First-principles data

1. CsAcSnSe3 in P2_1/m: r2SCAN+rVV10 volume 38.7 Å³/atom
2. La2NiPd in Amm2: r2SCAN formation energy -0.54 eV/atom